DFT results

Task: estimate the r²SCAN+rVV10 shifted to the HSE06 gap result for Tl2BaPuBr8 [P2/m, no. 10].
Answer: refractive index at 589 nm at 25° to the c axis 1.92, refractive index at 589 nm for light polarized at 12° to a 2.01 and b-axis refractive index at 589 nm 2.20

Task: estimate the r2SCAN result for La3AsO6 [Cmc2_1, no. 36].
Answer: crystallographic density Dx 5.75 g/cm^3